tetragonal (P42/nmc) HfO2 with Be on 3.12% of the cation sites and compensating vacancies on 1.56% of the O sites (clamped to the polar phase's (001) plane at 0% biaxial strain, in its own lowest orientation, one quasi-random Hf31BeO63 cell) was studied in DFT-PBEsol (remark: not checked against measurements; the tetragonal cell is distorted, and is tetragonal only on average), where its shortest axis of the pseudocubic unit cell equals 5.033 Å, its intermediate pseudocubic lattice constant equals 5.046 Å and its longest edge of the pseudocubic cell equals 5.229 Å. Within dielectric-dependent range-separated hybrid r²SCAN, free-standing hexagonal BN monolayer with one N atom replaced by Cl (remark: a further charge may be stable) is found to have an equilibrium charge state at midgap of 0.00 e, a stable charge state, max. of 2 e and a most negative stable charge state of -1 e. Within DFT-r2SCAN, N vacancy close to the GaN(0001)/Al₂O₃ interface (1.5 Å into the GaN from interface 1, the Ga face, (0001), of GaN against Al2O3, total charge +1, reaction: the N vacancy + H2 → 2 H on its cations) (remark: one path at one site in one model; only H's modes are counted; not checked against measurements) is found to have a change in forward barrier height due to zero-point energy, for hydrogen of -0.088 eV, a ZPE correction to the forward barrier (D) of -0.063 eV, a ZPE correction to the reverse activation energy (H) of -0.037 eV, a ΔE_ZPE,rev (D) of -0.026 eV, a ZPE correction to the reaction energy (H) of -0.052 eV and a difference in zero-point energy between products and reactants, with deuterium of -0.037 eV. monoclinic P21/c Hf₀.₅Zr₀.₅O₂ (in-plane cell vectors of the polar phase's (101) plane scaled by -2% biaxial strain, own orientation of lowest energy, one special quasi-random Hf₁₆Zr₁₆O₆₄ cell) was studied in r²SCAN+rVV10 (remark: the monoclinic phase is strongly distorted), where its effective number of nearest neighbors of Hf equals 6.1, its average bond length of Hf equals 2.104 Å, its effective number of nearest neighbors of Zr equals 6.2, its average bond length of Zr equals 2.120 Å, its effective number of nearest neighbors of O equals 3.2 and its average bond length of O equals 2.116 Å. Within DFT-r2SCAN, an O atom (neighbours Ga at 1.86 Å (which has 4 O), Ga at 1.89 Å (3 O), Ga at 1.90 Å (4 O); 2.96 Å from the defect) at an O vacancy (charge +1; the missing O was bonded to 2 Ga and 2 Zn; nearest metals Ga at 1.8 Å, Zn at 2.0 Å, Zn at 2.2 Å, Ga at 2.3 Å and Ga at 3.2 Å) in amorphous Ga-Zn oxide (Ga:Zn = 5:1) (remark: a learned potential made the glass; this form is never the stable one in HSE06) is found to have a s-like net spin within the atom's PAW radius of 0.008 electrons and a np↑ − np↓ within the atomic PAW sphere of 0.043 electrons. Within DD-PBE0 on HSE06 geometries, a substitutional gallium atom complexed with a substitutional gallium atom (Ga_Si–Ga_Si) in Si (silicon) (charge -1, spin 1/2, about D3d symmetry, nucleus: Si with 4 Si at 2.36 Å, 4.39 Å from the atom with the most spin, mean of 6 alike) (remark: the isotropic part lacks core polarization) is found to have an isotropic part of the ²⁹Si hyperfine tensor of 1.62 MHz and a silicon-29 dipolar hyperfine coupling constant (A∥ − A_iso)/2 of -0.23 MHz. the gas-phase reaction cyclo[C(CH2CH3)CH2CH2CHCHCH] → cyclo[C(CHCH3)CH2CHCHCHCH] + H2 was studied in r²SCAN-D4//PBE0-D3(BJ) (remark: not checked against measurements), where its ΔrH(298 K) equals 97.7 kJ mol⁻¹. Within DFT-r2SCAN, an O atom (bonded to 1 In and 3 Zn; 3.48 Å from the defect) at an O vacancy holding one H (charge -1; as H on metal; the missing O was bonded to 1 Ga and 2 Zn; nearest metals Zn at 1.9 Å, Ga at 2.0 Å, Zn at 2.1 Å, Ga at 2.6 Å and Zn at 2.9 Å) in amorphous-phase InGaZnO₄ (remark: such values missed their lab check; a learned potential made the glass; metals trap two of the electrons, and in HSE06 such forms are almost never as stable as charge +1; includes a lasting rearrangement of the glass; the sign means little, as η is near 1) is found to have a ¹⁷O NMR quadrupolar coupling parameter C_Q of 3.27 MHz and an electric-field-gradient (EFG) asymmetry η of 0.95. Within r²SCAN+rVV10, the perovskite compound SrTiO₃ ((110) film clamped to the lattice of SrVO3, space group Imm2, pseudocubic axes a ≤ b) (remark: not checked against measurements; functionals disagree on whether it's polar; omits the quantum motion that keeps real SrTiO3 non-polar) is found to have a mean Ti polar displacement ⟨ua⟩ of 0.015 Å, an average polar displacement of Ti along b of 0.015 Å and an average polar displacement of Ti along c of 0.000 Å. Within DFT-r2SCAN, tantalum on the aluminum site (Ta_Al) in zinc-blende aluminum phosphide is found to have a distance between Ta and its nearest neighbor P in the +1 charge state of 2.43 Å, a Ta displacement from the ideal lattice site, charge state +1 of 0.05 Å, a distance between Ta and its nearest neighbor P in the 0 charge state of 2.44 Å and a Ta displacement from the ideal lattice site, charge state 0 of 0.02 Å. The reaction O(surface) + 2 HF(g) → 2 F(surface) + H2O(g) on fluorinated α-Al₂O₃(0001) surface bearing 15.3 bridging F/nm², after 2.2 O/nm² were each substituted by 2 F (cell area 1.37 nm²) was studied in r²SCAN+rVV10 (remark: not checked against measurements; a rebuilt layer, which a real surface needn't reach), where its mean energy change of the reaction on going from zero to this coverage equals -0.62 eV and its interval-averaged reaction energy (coverage from 1.5/nm² to the current coverage) equals -1.52 eV. Within rev-vdW-DF2, substitutional Ag at a site 1.2 Å below the Rh(110) surface is found to have a vertical position of Ag above the clean surface's outermost atoms of -1.10 Å, a Δr(Ag) relative to the lattice site of 0.10 Å, a nearest-neighbor Ag–Rh distance of 2.68 Å, a q_Bader(Ag) of 0.03 e and a maximum host-atom displacement of 0.11 Å. Within PBE0-D3(BJ), the gas-phase reaction Sn(NEt2)2 → Sn(NHEt)(NEt2) + C2H4 (remark: not checked against measurements) is found to have a one-step enthalpic barrier at 298 K of 245.4 kJ mol⁻¹ and a Δ‡S (one step, 298 K, 1 bar) of -2 J/(mol K). Within DFT-r2SCAN, In substituting for Ti at the I2 intrinsic stacking fault on (0001) in hexagonal Ti (titanium) [P6₃/mmc, hexagonal] is found to have a d_min(In–X) at the site nearest the fault plane, X = any neighboring atom of 2.947 Å, a shortest bond length of In in the bulk-like region away from the fault of 2.921 Å and a relaxation volume Ω_rel in the bulk-like region distant from the fault of 3.7 Å^3. the gas-phase dissociation InMeI2 → InMeI + I was studied in CCSD(T)//ωB97X-D3(BJ) (remark: not checked against measurements), where its bond dissociation energy at 0 K equals 2.80 eV. Within BEEF-vdW on rev-vdW-DF2 geometries, an ordered monolayer of the thiol C2H6S (R-SH → RS* + ½ H2, R = ethyl) on clean Mo(110) single-crystal surface (remark: this kind of calculation missed its lab check) is found to have an energetically most favorable coverage on a per-molecule basis (out of 3.58, 4.09 and 4.77) of 3.58 molecules/nm². ZrCp(NMe2)3 adsorbed on hydroxylated monoclinic HfO2(-111), with 2.3 terminal OH, 2.3 bridging OH and 2.3 H2O per nm² (non-dissociative adsorption, θ = 0.76 nm⁻²) was studied in r²SCAN+rVV10 (remark: not checked against measurements), where its adsorption energy E_ads (negative = exothermic) equals -1.05 eV. An O atom (neighbours Zn at 1.94 Å (which has 3 O), Zn at 1.96 Å (4 O), Zn at 2.11 Å (4 O), Zn at 2.26 Å (4 O); 2.72 Å from the defect) at an O vacancy (charge 0; the missing O was bonded to 1 In, 1 Ga and 2 Zn; nearest metals Ga at 1.7 Å, Zn at 1.7 Å, In at 1.8 Å, Zn at 2.3 Å and In at 3.4 Å) in amorphous In-Ga-Zn oxide (In:Ga:Zn = 1:1:2) (1 eV broadening, energy scale calibrated to ZnO's measured peak) was studied in r²SCAN with a full core hole (remark: such values missed their lab check; a learned potential made the glass), where its O K-edge XANES onset energy at σ = 0.25 Mb equals 531.89 eV, its centre of gravity of the oxygen K-edge X-ray absorption spectrum over 528–548 eV equals 538.24 eV, its O K-edge NEXAFS peak position (1st of 2) equals 533.3 eV and its photon energy of O K-edge absorption peak 2 of 2 equals 541.9 eV. Chromium on the silicon site (Cr_Si) in sinoite (disilicon dinitride oxide) was studied in DFT-HSE06 (remark: a further charge may be stable; this method missed its lab check), where its most positive stable charge equals 1 e. Within PBE0-D3(BJ)//ωB97X-D3(BJ), e + GaBr₃(THF) → GaBr₂(THF) + Br⁻ (dissociative attachment, gas phase) (thf: tetrahydrofuran) (remark: not checked against measurements) is found to have a 0 K thermochemical threshold energy of 0.52 eV. an isolated pair of neutral Li and Be atoms (lowest electronic state found, spin-unrestricted) was studied in scalar-relativistic r²SCAN, where its Nα − Nβ at R = 0.05 Å equals 3, its Nα − Nβ at R = 0.07 Å equals 3, its Nα − Nβ at R = 0.1 Å equals 3, its Nα − Nβ at R = 0.125 Å equals 1, its Nα − Nβ at R = 0.15 Å equals 1 and its Nα − Nβ at R = 0.2 Å equals 1. GaAs:O (F-43m, [O] = 1.4×10²¹ cm⁻³, 6.25% of the As sublattice) (non-SOC calculation, ordered array of neutral impurities, host at its undoped r2SCAN lattice constants) was studied in HSE06 on r²SCAN geometries (remark: not checked against measurements; its carriers are neither clearly free nor bound), where its undoped-host L-valley offset EL − Ec equals 0.414 eV. Within transition-state theory on r²SCAN+rVV10, the reaction Ru(dmbd)(CO)3 → C9H9O3Ru* + H* (dissociative adsorption; dmbd = 2,3-dimethylbutadiene) on Pt(111), with a quarter layer of O in fcc hollows (2×2) (surface supercell of 1.07 nm²) (remark: this method missed its lab check on barriers; a higher saddle may lie on the way; its electronic state is in doubt) is found to have a log10 k (s⁻¹) for barrier crossing from the adsorbed state, 100 °C of -3.4, a log10 k (s⁻¹) for barrier crossing from the adsorbed state, 200 °C of 0.1, a log10 k (s⁻¹) for barrier crossing from the adsorbed state, 300 °C of 2.4 and a log10 k (s⁻¹) for barrier crossing from the adsorbed state, 400 °C of 4.1. Within transition-state theory on ωB97M(2)//PBE0-D3(BJ), the gas-phase reaction La(iPrCp)3 + HF → La(iPrCp)2F + iPrCpH (remark: not checked against measurements; the saddle lies below the separated products; the reactants first form a complex; the barrier from the reactants' complex may be much higher) is found to have a log10 of the rate per molecule in s⁻¹ at a co-reactant partial pressure of 100 Pa and 200 °C of 4.1, a log10 of the rate per molecule in s⁻¹ at a co-reactant partial pressure of 100 Pa and 300 °C of 3.9 and a log10 of the rate per molecule in s⁻¹ at a co-reactant partial pressure of 100 Pa and 400 °C of 3.7.